Crystal & Space group & System & Functional & CO adsorption energy with the functional used in this calculation [eV] \\
\hline
LuYCl$_6$ & No. 148 & (01-12) slab & r²SCAN & -0.63 \\